Calculated properties

erbium aluminate [R-3c, rhombohedral]; SevenNet-0 (machine-learned potential); formation energy -3.34 eV per atom
MgCaSrN6C6O6 [R3, rhombohedral]; vdW-DF2; formation energy -1.33 eV per atom
Na3K3Sb2AsH3 [R3, rhombohedral]; DFT-LDA (remark: doubtful: it includes the strain energy of another functional's geometry); formation energy -0.33 eV per atom
Zr2ZnN [R-3m, rhombohedral]; HSE (remark: doubtful: it includes the strain energy of another functional's geometry); formation energy -1.05 eV per atom
ordered HgGa0.5Al0.5 [C2/m, monoclinic]; r²SCAN; formation energy 0.16 eV per atom
zinc-blende boron phosphide [F-43m, cubic]; TM; formation energy -0.40 eV per atom; vs experiment: formation enthalpy = -0.598 eV/atom (cubic, 298 K)
CrFe4Cu [F-43m]; GGA-PBEsol (remark: doubtful); formation energy 0.18 eV per atom
IrGaS [Pmn21]; AM05; formation energy -0.42 eV per atom